Calculated properties

formula & symmetry & method & mean atomic volume [Å3/atom] \\
\hline
MnAu$_2$In & Pmmm & DFT (LDA) & 16.6 \\